{"compound": "BaPbHfZrO6", "space_group": "I-4", "method": "MACE-MPA-0 (machine-learned potential)", "lowest ω_opt(Γ) (< 0 if imaginary) [1/cm]": -62.71}
{"compound": "NbWHf2O8", "space_group": "Pm", "method": "MACE-MPA-0 (machine-learned potential)", "lowest ω_opt(Γ) (< 0 if imaginary) [1/cm]": -143.7}
{"compound": "alpha-Ti", "space_group": "P63/mmc", "system": "+2.4% biaxial strain in the (0001) plane", "method": "LDA", "lowest ω_opt(Γ) (< 0 if imaginary) [1/cm]": 123.5}
{"compound": "MnCoNi2", "space_group": "R3m", "method": "MEAM (force field)", "lowest ω_opt(Γ) (< 0 if imaginary) [1/cm]": 57.97}
{"compound": "SiP2O7 (silicon pyrophosphate)", "space_group": "P63/m", "system": "under biaxial strain of -1.5% in the (0001) plane", "method": "PBEsol", "lowest ω_opt(Γ) (< 0 if imaginary) [1/cm]": 92.30}
{"compound": "Pt3Fe", "space_group": "Pm-3m", "system": "using the Co3Fe cell parameters", "method": "PET-OMat-S (machine-learned potential)", "lowest ω_opt(Γ) (< 0 if imaginary) [1/cm]": 202.4}
{"compound": "MgZrO3 (magnesium zirconate)", "space_group": "Amm2", "method": "LDA", "lowest ω_opt(Γ) (< 0 if imaginary) [1/cm]": -155.3}
{"compound": "CoNiAu2Sn4", "space_group": "C2/m", "method": "SevenNet-l3i5 (machine-learned potential)", "lowest ω_opt(Γ) (< 0 if imaginary) [1/cm]": 45.44}
{"compound": "ordered In0.5Ga0.5S", "space_group": "P63mc", "method": "vdW-DF-cx", "lowest ω_opt(Γ) (< 0 if imaginary) [1/cm]": 20.73}
{"compound": "Co3IrSi4", "space_group": "R3", "method": "SevenNet-l3i5 (machine-learned potential)", "lowest ω_opt(Γ) (< 0 if imaginary) [1/cm]": 104.2}
{"compound": "GaP", "space_group": "R-3m", "method": "LDA", "lowest ω_opt(Γ) (< 0 if imaginary) [1/cm]": 73.59}
{"compound": "H2ZnO2", "system": "nanosheet", "method": "r²SCAN", "lowest ω_opt(Γ) (< 0 if imaginary) [1/cm]": 229.0}